{"formula": "cubic Sc4P3Bi", "sg": "#221", "xc": "MACE-MPA-0 (machine-learned potential)", "E_form [eV per atom]": -1.12}
{"formula": "rhombohedral InScZnO4", "sg": "#160", "case": "ε_biax = +2% in the (0001) plane", "xc": "WC", "hole eff. mass (directional harmonic avg.) [mₑ]": 0.665, "energy difference ΔE with respect to the unstrained lattice [meV atom⁻¹]": 8.918, "⟨σ_∥⟩ (tension positive) [GPa]": 5.543}
{"formula": "triclinic ordered CaSb1.5As0.5P", "sg": "#1", "xc": "DFT-PBEsol", "E_form [eV per atom]": -0.43}
{"formula": "V2CrRh5", "sg": "Cm", "xc": "DFT (r2SCAN)", "remark": "doubtful", "density ρ [g cm⁻³]": 10.28, "mean nearest-neighbour (NN) spacing [Å]": 2.606, "lattice parameter along the a axis [Å]": 12.66, "b [Å]": 5.403, "c-axis lattice parameter [Å]": 8.595, "interaxial angle β in the conventional cell [degrees]": 132.7}
{"formula": "SrCd2Au2Al2", "sg": "R-3m", "xc": "WC", "density of states within about 0.2 eV of the Fermi energy [states/eV per atom]": 0.407}
{"formula": "monoclinic ordered RuOI1.5Br0.5", "sg": "#5", "xc": "r²SCAN+rVV10", "volume [Å3/atom]": 23.5}
{"formula": "CoNiCu", "sg": "P3m1", "case": "at 12 GPa", "xc": "rSCAN", "computed electronic band gap [eV]": 0.00}
{"formula": "Pb3HgSSe3", "sg": "Pm", "case": "on the lattice of Cd3HgSSe3", "xc": "GLLB-SC", "computed electronic band gap [eV]": 0.91}
{"formula": "monoclinic ordered Ge1.25Si1.75C", "sg": "#6", "case": "at 15 GPa", "xc": "PET-OMAD-S (machine-learned potential)", "volume [Å3/atom]": 13.8}
{"formula": "FeCoPtNi", "sg": "P2/m", "xc": "DFT-PBEsol", "volume [Å3/atom]": 12.0}
{"formula": "rhombohedral FeSnPb2O6", "sg": "#148", "case": "0% unlike-species pairs, R-3 ordering", "xc": "HSEsol", "highest spin magnetic moment among all atomic sites [μB]": 3.724}
{"formula": "rhombohedral FeCo5Pd", "sg": "#160", "case": "-1.6% uniaxial deformation along [11-20]", "xc": "EAM (force field)", "volume [Å3/atom]": 11.8}